First-principles data

formula & space group & case & method & surface energy [J/m2] \\
\hline
Hf₄Sb₂AsP(11-20) slab & P-3m1, No. 164 & 7.6 Å film & PET-OMAD-S (machine-learned potential) & 1.5 \\
PdAuAgIn(100) slab & I-4m2, No. 119 & 8.3 Å film & r2SCAN & 1.0 \\